r²SCAN+U run on InTi2RuO5 (#11) finished: net moment = 0.00 μB/atom
DFT-r2SCAN run on O'3-NaNiO2 (#12) finished: spin polarisation of a current along its best direction = 0.00 %, largest altermagnetic splitting = 0.00 eV, mean altermagnetic splitting = 0.000 eV
DFT-r2SCAN run on SiO2 (I41/amd) finished: calculated band gap = 7.20 eV; vs lab value: SiO2 (amorphous, fused silica): band gap 9.0 eV (298 K)
DFT-r2SCAN run on pyrite-type SiN2 finished: energy of formation = -0.62 eV/atom
DFT-r2SCAN run on ordered Ba0.4Sr0.6O (#71) finished: calculated least direct gap = 2.70 eV
the RPA on formation and cohesion (on r²SCAN's orbitals) run on PtSe (P42/mmc) finished: formation energy by the RPA = -0.32 eV per atom, cohesive energy by the RPA = 4.30 eV per atom
DFT-r2SCAN run on V4Mn3C2 (#139) finished: largest atomic moment = 2.64 μB, magnetisation = 0.46 T, size of the spin polarisation at Fermi level = 41 %
DFT-r2SCAN run on Sr3Al5P (#63) finished: volume = 26.5 Å³/atom
r²SCAN+rVV10 run on Fe3Co2Rh (#123) finished: calculated band gap = 0.00 eV
r²SCAN+rVV10 run on CaY2Te4 (#12) finished: density = 5.02 g/cm³, energy above competing phases = 3 meV/atom, cohesive energy = 4.74 eV/atom
DFT-r2SCAN run on (112) Nb4V3Mn11 surface (#123) finished: surface energy = 2.14 J/m2
DFT-r2SCAN run on (110) BeB10C4 surface (#5) (remark: may be polar) finished: surface energy = 2.42 J/m2